crystal  system  theory  remark  result
H at an interstitial site in amorphous InGaZnO4 formed by cooling at 270 K/ps  sample #4 (168 atoms), Fermi level at the CBM, relative to ½H2  DD-PBE0  a learned potential made the glass; not checked against measurements; includes a lasting rearrangement of the glass  formation energy of a hydroxyl with two nearby trapped electrons at the most stable site in charge state -1 -1.05 eV
O-site vacancy in the amorphous phase of In2O3  sample #5 (180 atoms), Fermi level at the CBM, relative to ½O2  DFT (r2SCAN)  a learned potential made the glass; not checked against measurements  lowest defect formation energy over all sites, charge state +2 0.92 eV; lowest defect formation energy over all sites, charge state 0 2.59 eV
an O vacancy in amorphous In-Ga-Zn oxide (In:Ga:Zn = 1:1:2)  162-atom sample no. 8, Fermi level at the conduction band minimum, against ½O2  HSE06 (relaxed in HSE06)  a learned potential made the glass; not checked against measurements  lowest defect formation energy over all sites, charge state +2 2.54 eV; lowest defect formation energy over all sites, charge state 0 2.47 eV
interstitial hydrogen in amorphous indium zinc oxide (In:Zn = 2:1)  sample #1 (168 atoms), Fermi level at the CBM, relative to ½H2  hybrid DFT (HSE06)  a learned potential made the glass; not checked against measurements; includes a lasting rearrangement of the glass  formation energy of a hydroxyl with two nearby trapped electrons at the most stable site in charge state -1 -0.27 eV
hydrogen interstitial defect in amorphous In-Ga-Zn oxide of metal composition In:Ga:Zn = 2:1:2  sample #2 (161 atoms), Fermi level at the CBM, relative to ½H2  HSE06 (relaxed in HSE06)  a learned potential made the glass; not checked against measurements; includes a lasting rearrangement of the glass  formation energy of a hydroxyl with two nearby trapped electrons at the most stable site in charge state -1 0.27 eV
hydrogen interstitial defect in amorphous In-Ga-Zn oxide of metal composition In:Ga:Zn = 5:1:3  sample #4 (168 atoms), Fermi level at the CBM, relative to ½H2  HSE06 (relaxed in HSE06)  a learned potential made the glass; not checked against measurements; includes a lasting rearrangement of the glass  formation energy of a hydroxyl with two nearby trapped electrons at the most stable site in charge state -1 0.35 eV
hydrogen interstitial defect in amorphous In-Ga-Zn oxide of metal composition In:Ga:Zn = 1:1:4  sample #3 (156 atoms), Fermi level at the CBM, relative to ½H2  hybrid DFT (HSE06)  a learned potential made the glass; not checked against measurements  lowest defect formation energy over all sites, charge state +1 -0.93 eV; minimum formation energy across sites in the -1 charge state, excluding non-hydride configurations at -1 0.66 eV; formation energy of a hydroxyl with two nearby trapped electrons at the most stable site in charge state -1 0.50 eV
interstitial hydrogen in amorphous indium zinc oxide (In:Zn = 1:2)  averaged over samples, EF at the CBM, relative to ½H2  DD-PBE0  a learned potential made the glass; not checked against measurements  lowest defect formation energy over all sites, charge state +1 -1.00 eV; minimum formation energy across sites in the -1 charge state, excluding non-hydride configurations at -1 0.57 eV